Simulation summary

Task: estimate the SevenNet-l3i5 (machine-learned potential) result for a Zn$_\text{Hg}$ center (site 1 of 3) in Hg$_{5}$O$_{4}$Br$_{2}$ in #72 (1 out of 20).
Answer: substitution energy E$_{sub}$ -1.90 eV

Task: estimate the TASK result for a Hf$_\text{Ru}$ center in CsCl-type RuSi in #221 (1 out of 16).
Answer: DOS near E$_{F}$ (about ±0.4 eV) 0.325 states/eV per atom

Task: estimate the HSE06 result for GeSb3 in R-3m.
Answer: formation energy 0.11 eV per atom

Q: What does r²SCAN give for CaScAuTe$_{3}$(010) in #11 (10.3 Å thin film)?
A: The computed E$_{g}$ (direct) is 0.428 eV.

Q: What does PET-OMat-S (machine-learned potential) give for ScTaRuFe in #216?
A: The average volume per atom is 15.3 A^3/atom.

Task: estimate the rMS-RPBEl result for Au$_{4}$Si in #20.
Answer: DOS near E$_{F}$ (about ±0.2 eV) 0.113 states/eV per atom

Task: estimate the PET-OMat-S (machine-learned potential) result for a neutral Na vacancy in NaBiTi2O6 in P4mm (40-atom cell, from the pure elements).
Answer: formation enthalpy 3.38 eV

Task: estimate the HSE06 result for ZnSb$_{2}$(001) in #14 (8.6 Å thin film).
Answer: CBM depth below vacuum 3.65 eV

Task: estimate the PBEsol result for a neutral V$_\text{Mg}$ center (8-fold site) in Mg$_{3}$Pd$_{4}$Sb in #166 (32-atom host supercell).
Answer: DOS near E$_{F}$ (about ±0.4 eV) 0.350 states/eV per atom

Task: estimate the r²SCAN result for Ni substituting for Rh (next to 8 Rh and 4 V) in VRh6Ga in P4/mmm (1 in 24).
Answer: DOS near E$_{F}$ (about ±0.4 eV) 0.820 states/eV per atom

Task: estimate the MACE-MPA-0+D3(BJ) (machine-learned potential) result for a Sc$_\text{Cd}$ center in chalcopyrite CdSiAs$_{2}$ (1 out of 8).
Answer: substitution energy E$_{sub}$ -1.31 eV

Q: What does r²SCAN give for Nb$_{5}$In(110) in #123 (9.6 Å thin film)?
A: The DOS near E$_{F}$ (about ±0.2 eV) is 1.091 states/eV per atom.

Q: What does r2SCAN+rVV10 give for MgNiSn$_{2}$(100) in #65 (4.6 Å thin film) (remark: doubtful: it includes the strain energy of another functional's geometry)?
A: The surface energy γ is 0.99 J m⁻².

Task: estimate the r²SCAN result for LaIn$_{2}$S$_{4}$ in #65.
Answer: average volume per atom 24.6 A^3/atom

Q: What does PBEsol give for In$_{6}$AlP$_{7}$ in #160?
A: The bulk modulus B$_{0}$ is 69 GPa.

Task: estimate the PBEsol result for a neutral V$_\text{Ba}$ center in Ba$_{2}$LaTi$_{2}$O$_{7}$ in #139 (supercell size: 24 atoms, reference: pure elements).
Answer: formation enthalpy 2.28 eV

Task: estimate the PBEsol result for CoGaGe(100) in #129 (11.8 Å thin film).
Answer: work function φ 4.76 eV

Q: What does r²SCAN give for a Se$_\text{Te}$ center (site 1 of 3) in a sheet of Ta$_{2}$Te$_{3}$ (1 out of 18)?
A: The substitution energy E$_{sub}$ is -0.70 eV.

Q: What does r²SCAN give for a neutral Pd interstitial in Y2PdAu3Ga4 in P-4m2 (30-atom cell)?
A: The displacement d$_{max}$ of the most displaced host atom is 0.454 angstrom.

Task: estimate the AM05 result for Sc3Au3ZnSn2 in Amm2 (remark: doubtful: it includes the strain energy of another functional's geometry).
Answer: formation energy -0.68 eV per atom

Q: What does HSE06 give for ordered In$_{0.5}$Ga$_{1.5}$NAs(11$\bar{2}$0) in #160 (9.1 Å thin film)?
A: The CBM depth below vacuum is 4.34 eV.

Q: What does r²SCAN give for PbSn$_{2}$Se$_{2}$Te(11$\bar{2}$0) in #156 (4.3 Å thin film)?
A: The surface energy γ is 0.16 J m⁻².

Q: What does PBEsol give for a neutral V$_\text{Co}$ center (next to 6 Co and 6 Ni) in Co$_{2}$PtNi$_{3}$ in #12 (36-atom host supercell)?
A: The DOS near E$_{F}$ (about ±0.4 eV) is 1.233 states/eV per atom, the spin polarization near the Fermi level is -60.76 %, the total magnetization of the cell is 33.11 Bohr magnetons and the largest local spin magnetic moment μ$_{spin}$ is 1.884 Bohr magnetons.

Q: What does PBEsol give for a neutral Te-on-Sc antisite (next to 1 Se, 2 Si and 3 Te) in Sc6Si2Te3Se in P-1 (36-atom cell)?
A: The DOS near E$_{F}$ (about ±0.4 eV) is 0.363 states/eV per atom.